Computed values

| compound | symmetry | case | theory | result |
|---|---|---|---|---|
| FeI4 | Cmmm | - | rVV10 | atomic volume 33.2 Å^3/atom |
| ZnLi2Br3Cl | Cm | - | r2SCAN | average electron effective mass 0.39 m0 |
| Ag2Zn3Sr | P6/mmm | on the lattice of SrAu3Ag2 | LDA (VWN) | density of states N(E) averaged over approximately EF ± 0.2 eV 0.483 states/eV per atom |
| BeMgSn2As4 | I-42m | - | PBE0 | atomic volume 24.5 Å^3/atom |